Task: estimate the TASK result for C replacing O near the interface of an amorphous SiO2 layer on amorphous InGaZnO4 (5.4 Å into the amorphous InGaZnO4 from interface 1) (remark: one site in one model; shallow levels aren't counted; includes a wider rearrangement of the stack; a lower state of another sort isn't counted; its depth differs with its charge).
Answer: stable charge with the Fermi level at the VBM of amorphous InGaZnO4 6 e and stable charge with the Fermi level at the CBM of amorphous InGaZnO4 2 e